Simulation summary

formula	symmetry	case	theory	remark	result
monoclinic Pt₂Ni₅Al₇	P2/m, no. 10	-	PBEsol	-	N(E) within ~0.4 eV of E_F 0.399 states/eV per atom
La4ZnCd2HgSi4	C2	-	WC	-	N(E) within ~0.4 eV of E_F 0.628 states/eV per atom
trigonal Ti₃AgS₆	P3̄1c, no. 163	Ag(Ti)× (site 1 of 2), 40-atom cell	r2SCAN+SOC	-	N(E) within ~0.4 eV of E_F 0.455 states/eV per atom
trigonal TiTa₃Nb₂C₃	P3m1, no. 156	Ta(Nb)× (site 1 of 2), 36-atom cell	HSE06	-	N(E) within ~0.4 eV of E_F 0.334 states/eV per atom
Ba2CaPt7B2	C2/m	-	BEEF-vdW	-	N(E) within ~0.4 eV of E_F 0.244 states/eV per atom
monoclinic HfPt₄Ni₃	C2/m, no. 12	Fe(Ni) (next to 4 Ni and 8 Pt), 1 in 12	PBEsol	doubtful: it relaxed to a cell whose proportions differ from the given one's by over 8%	N(E) within ~0.4 eV of E_F 1.055 states/eV per atom; spin polarization around the Fermi energy -24.43 %; net spin magnetisation per cell 8.111 μ_B; largest on-site spin moment 3.108 μ_B
hexagonal scandium monoselenide	P6̄m2, no. 187	-	HSE06	-	N(E) within ~0.4 eV of E_F 0.881 states/eV per atom
rhombohedral Ta₅Ni₈	R3̄m, no. 166	-	r2SCAN+rVV10	-	N(E) within ~0.4 eV of E_F 0.751 states/eV per atom
trigonal Cu₂Al₃	P3̄m1, no. 164	Ga(Cu), 1 in 12	r2SCAN+SOC	-	N(E) within ~0.4 eV of E_F 0.264 states/eV per atom
Ti2Ru3Ga	P-3m1	Ge substituting for Ga, 1 in 6	PBEsol	-	N(E) within ~0.4 eV of E_F 0.522 states/eV per atom
orthorhombic Ti₂Co₃Cu₃	Fmmm, no. 69	-	LDA	-	N(E) within ~0.4 eV of E_F 0.534 states/eV per atom
Sc3Pd2NiSn3	P-62m	-	r2SCAN+SOC	-	N(E) within ~0.4 eV of E_F 0.348 states/eV per atom
V5B2Ge	I4/mcm	neutral O interstitial, 32-atom cell	HSE06	-	N(E) within ~0.4 eV of E_F 0.300 states/eV per atom
Ca3Ni7Ge2	R-3m	-	optB86b-vdW	-	N(E) within ~0.4 eV of E_F 0.603 states/eV per atom
Pd6Cu2Ge	P-62m	neutral O interstitial, 27-atom cell	HISS	-	N(E) within ~0.4 eV of E_F 0.288 states/eV per atom
trigonal CaMgZn₂Al₂	P3̄m1, no. 164	-	r²SCAN	-	N(E) within ~0.4 eV of E_F 0.348 states/eV per atom
cubic Nb₆PtAl	Pm3̄, no. 200	-	r2SCAN+SOC	-	N(E) within ~0.4 eV of E_F 1.112 states/eV per atom
Cu4O3	I41/amd	Be substituting for Cu (4-fold site), 6.25% Be	HSE06	-	N(E) within ~0.4 eV of E_F 0.000 states/eV per atom; net spin magnetisation per cell 7 μ_B; largest on-site spin moment 0.724 μ_B
tetragonal ScPd₇As₂	I4/mmm, no. 139	V(Pd)× (10-fold site), 30-atom cell	N12	-	N(E) within ~0.4 eV of E_F 0.399 states/eV per atom
tetragonal Ca₂Au₃Zn₄Al	P4̄m2, no. 115	Al(Au)× (8-fold site), 30-atom cell	HSE06	-	N(E) within ~0.4 eV of E_F 0.357 states/eV per atom
tetragonal La₂NiAl₄Ge₂	I4/mmm, no. 139	Sr(La), 1 in 8	HSE06	-	N(E) within ~0.4 eV of E_F 0.347 states/eV per atom
tetragonal MnCo₃Al₄	P4/mmm, no. 123	-	SOGGA	-	N(E) within ~0.4 eV of E_F 0.524 states/eV per atom; spin polarization around the Fermi energy -16.96 %; largest on-site spin moment 1.953 μ_B
tetragonal Mg₂YPt₉	P4/mmm, no. 123	Ag(Mg), 1 in 4	r2SCAN+SOC	-	N(E) within ~0.4 eV of E_F 0.774 states/eV per atom
C15 NbCr₂	-	-	MS1	-	N(E) within ~0.4 eV of E_F 0.995 states/eV per atom
tetragonal MoAl	P4/nmm, no. 129	-	HSE06	-	N(E) within ~0.4 eV of E_F 0.355 states/eV per atom
Sr4Se3	C2/m	-	PBEsol	-	N(E) within ~0.4 eV of E_F 0.293 states/eV per atom
tetragonal diplatinum silicide	I4/mmm, no. 139	Co(Pt), 1 in 16	HISS	doubtful: the cell's symmetry or starting geometry may have kept it from a lower structure	N(E) within ~0.4 eV of E_F 0.312 states/eV per atom
Hf3AlN2	P63/mmc	Ge substituting for Al, 1 in 8	PBEsol	-	N(E) within ~0.4 eV of E_F 0.340 states/eV per atom
monoclinic CaCu₁₂	C2/m, no. 12	V(Cu)× (site 2 of 3), 26-atom cell	HSE06	-	N(E) within ~0.4 eV of E_F 0.233 states/eV per atom
hexagonal Sc₂Co₃Si	P6₃/mmc, no. 194	-	rev-vdW-DF2	-	N(E) within ~0.4 eV of E_F 0.973 states/eV per atom
trigonal Hf₃Ti₃GeSi₂	P31m, no. 157	Ta(Hf), 1 in 9	HSE06	-	N(E) within ~0.4 eV of E_F 0.366 states/eV per atom
orthorhombic ZrTi₂VN₄	F222, no. 22	Vac(V)×, 32-atom cell	HSE06	-	N(E) within ~0.4 eV of E_F 0.211 states/eV per atom; spin polarization around the Fermi energy -20.84 %; net spin magnetisation per cell 1.592 μ_B; largest on-site spin moment 1.948 μ_B